Simulation summary

Rb2PuTa3O12 (R-3m) by r²SCAN → electron density of states mass 1.7 m_e, effective density of conduction states at 300 K 5.4e+19 per cm³, distance to the next conduction band of its spin 0.12 eV, hole mass 2.8 m_e, hole density of states mass 11 m_e, effective density of valence states at 300 K 9.8e+20 per cm³